Calculated properties

At the HSE06 ΔSCF on r2SCAN+rVV10 geometries level, an O atom (in C6H18N3O3Sn; bonded to O and C; accepting an H bond from O) of the adsorbed product of the step O-Sn(NMe2)3* + O3 → O-Sn(NMe2)2(NMeCH2-OOOH)* (earlier: Sn(NMe2)4 binds at O-H and loses NMe2 as HNMe2) on α-cristobalite SiO2(101) surface with 4.9 single silanol groups per nm² (coverage 0.61 per nm²) (remark: not checked against measurements; the product may have lower forms; less sure, as electrons probably drifted into a level that the hole pulls down) shows a core-level O 1s binding-energy shift (relative to O bonded to O in gaseous O3) of -2.30 eV.